Simulation summary

double perovskite Sr2ScNbO6 [P21/c, no. 14] by r²SCAN -> mass density 5.19 g/cc, cohesive energy 6.53 eV atom⁻¹
tetragonal NiMnTe [P4/nmm, no. 129] by the learned potential PET-OMATPES, at its own relaxed structure and not DFT's -> volume after relaxation with a machine learning potential 17.67 Å^3/atom, formation energy from a machine learning potential at its own optimized geometries -0.249 eV atom⁻¹, ML-potential decomposition energy (negative if stable, all structures relaxed with the same potential) 178 meV per atom
BaCaSi [Pnma] by GGA-PBE -> total magnetic moment per atom 0.00 μB/atom
tetragonal SrLa3ZnNiO8 [P4mm, no. 99] by r2SCAN+U (remark: the magnetic order is undecided) -> total magnetic moment per atom 0.10 μB/atom